Simulation summary

Zr4RhGe (space group I422) by WC => density of states within about 0.2 eV of the Fermi level 1.025 states/eV per atom
Sn5C (space group #156) by PET-OMAD-S (machine-learned potential) => volume 27.7 Å³/atom
CaZn2 (space group #74) by HISS => calculated band gap 0.00 eV
Ga5Al2As4Sb3 (space group #160) by SevenNet-l3i5 (machine-learned potential) => volume 26.2 Å³/atom
HfCl4 (space group #121), lattice fixed to that of TiCl4 by HSE06+D3 => mean distance to the nearest neighbour 2.291 Å, mean distance from the Hf site to its 4 nearest neighbours 2.291 Å
Pd3Al (space group #221) by SCAN => density of states within about 0.2 eV of the Fermi level 0.770 states/eV per atom, mean Fermi velocity 3.676 10⁵ m/s
NaLaTe2 (space group #164) by PBEsol => mean electron effective mass 0.73 m_e
Sr3In (space group #123) by PBEsol => phonon-limited resistivity at 300 K 39.1 μΩ cm